Ba3LaScS6 [R-3c], holes by r2SCAN with spin–orbit coupling → absolute Seebeck coefficient S(T = 300 K) at doping level N = 1e+21 cm⁻³ 123 μV/K
rhombohedral LaAlO3, Hf at the Al position adjacent to Sr at the La position (Hf_Al–Sr_La) by HSE06 hybrid DFT → complex binding energy (> 0 is attractive) for (Hf_Al–Sr_La)[2+] from Hf_Al[1+] + Sr_La[1+] 0.03 eV, complex binding energy (> 0 is attractive) for (Hf_Al–Sr_La)[1+] from Hf_Al[1+] + Sr_La[0] 0.11 eV, complex binding energy (> 0 is attractive) for (Hf_Al–Sr_La)[0] from Hf_Al[1+] + Sr_La[1-] 0.23 eV
Y2ZnS4 [Pnma], electrons by HSE06 with spin–orbit coupling → maximum power factor divided by relaxation time at 600 K 27 ×10¹⁰ W/(m K² s), maximum power factor divided by relaxation time at 900 K 37 ×10¹⁰ W/(m K² s)
tetragonal ZnGeAs2(110) deposited on cubic SiGe(110) by HSE06 hybrid DFT (remark: not checked against measurements) → valence-band offset (ZnGeAs2 minus SiGe) -0.22 eV, conduction-band offset (ZnGeAs2 minus SiGe) -0.19 eV
CdSnP2 chalcopyrite by r2SCAN+rVV10 and r2SCAN → polaron-renormalized hole effective mass 0.33 m0
Sr6CaMg2 [C2/m] by r2SCAN meta-GGA → maximum ρλ over the transport axes 48.3 ×10⁻¹⁶ Ω m²
Ba2AuInTe5 [Cmc21], 197Au Mössbauer spectrum by r2SCAN+rVV10 → Au quadrupole splitting 3.38 mm/s, electric field gradient V_zz at Au 31.7 ×10²¹ V/m², η of the EFG at Au 0.14
FeTa2S6 [Cm] by HSE06 with spin–orbit coupling → Seebeck coefficient S of the undoped material in its most conductive direction at 900 K -212 μV/K, thermoelectric power of the undoped crystal along its second-best conducting axis at 900 K -179 μV/K, intrinsic S at T = 900 K along the principal axis with the smallest σ -582 μV/K
CaIrIn3 [Pnma] by r2SCAN meta-GGA → Ir quadrupolar coupling constant C_Q (absolute value) 97.3 MHz, highest NQR transition frequency for Ir 52.2 MHz
Sr6TiO8 [Fm-3m], Ti vacancy by r2SCAN with HSE06 band edges → no. of unpaired e⁻ (charge +2) 2
NiRh2Ir2 [Immm], 193Ir Mössbauer spectrum by r2SCAN meta-GGA → Ir quadrupole splitting -1.08 mm/s, electric field gradient V_zz at Ir -6.73 ×10²¹ V/m², η of the EFG at Ir 0.51
Y2Au2In3 [C2/m] by r2SCAN meta-GGA → electric field gradient V_zz at Au -8.72 ×10²¹ V/m², η of the EFG at Au 0.90, Au quadrupolar coupling constant C_Q (absolute value) 115 MHz, highest NQR transition frequency for Au 65.0 MHz
Mo2Rh5Ir [Amm2] by r2SCAN meta-GGA → electric field gradient V_zz at Ir -4.35 ×10²¹ V/m², η of the EFG at Ir 0.66, Ir quadrupolar coupling constant C_Q (absolute value) 85.8 MHz, highest NQR transition frequency for Ir 45.9 MHz
CaNiP4O12 [C2/c], for T = 300 K by r2SCAN+U → four-phonon percentage of the total scattering rate of heat-carrying phonons 11, percentage contribution of tunneling to thermal conductivity 18
TiFeGe [Pnma] by r2SCAN with spin–orbit coupling → MAE per unit volume 0.29 MJ/m³, magnetocrystalline anisotropy energy 0.079 meV per magnetic atom, anisotropy field B_a 1.3 T, magnetic hardness parameter 1.10, upper bound on (BH)_max 60 kJ/m³
Ag2Al2TeS3 [C2] by r2SCAN meta-GGA → Ag RMS displacement per axis at 0 K 0.055 Å, Al RMS displacement per axis at 0 K 0.053 Å, Te RMS displacement per axis at 0 K 0.041 Å, S RMS displacement per axis at 0 K 0.054 Å
Bi2NiGaO6 [R3] by r2SCAN meta-GGA → antiferromagnetic ordering temperature 46 K, mean-field estimate of the ordering temperature 61 K, paramagnetic Curie–Weiss temperature -78 K, total magnon bandwidth W_mag 22 meV, speed of the fastest magnons 14 km s⁻¹, magnon velocity (minimum) 9.4 km s⁻¹
BaPdPtO6 [P312] by r2SCAN shifted to the HSE06 gap → linear absorption coefficient (direct transitions, 589 nm) 14 per μm
La3PtGa3 [C2/m] by r2SCAN meta-GGA → electric field gradient V_zz at Pt 19.0 ×10²¹ V/m², η of the EFG at Pt 0.30
Cu2In2Se3S [C2] by r2SCAN meta-GGA → Cu RMS displacement per axis at 0 K 0.055 Å, In RMS displacement per axis at 0 K 0.042 Å, Se RMS displacement per axis at 0 K 0.043 Å, S RMS displacement per axis at 0 K 0.051 Å
NaCuSe [P4/nmm] by GW (G0W0@r2SCAN) → theoretical energy gap 1.44 eV
Tl6TeO12 [R-3], holes by HSE06 with spin–orbit coupling (remark: The holes are so heavy that they may hop rather than move in bands, which the calculation assumes) → absolute Seebeck coefficient S(T = 300 K) at doping level N = 1e+18 cm⁻³ 741 μV/K, absolute Seebeck coefficient S(T = 300 K) at doping level N = 1e+19 cm⁻³ 543 μV/K, absolute Seebeck coefficient S(T = 300 K) at doping level N = 1e+20 cm⁻³ 345 μV/K, absolute Seebeck coefficient S(T = 300 K) at doping level N = 1e+21 cm⁻³ 152 μV/K
CoRhAs [P4/nmm] by r2SCAN with spin–orbit coupling → μ_orb of Co (spins ∥ [0 1 0.07]) 0.039 μB, μ_orb of Rh (spins ∥ [0 1 0.07]) 0.010 μB, μ_orb of Rh (spins ∥ [0 −0.18 1]) 0.011 μB
chalcopyrite AgAlTe2, Mn at the Al position (Mn_Al), growth conditions most conducive to defect formation by r2SCAN+rVV10 with HSE06 band edges (remark: further charges may be stable) → formation energy with the Fermi level at midgap -0.03 eV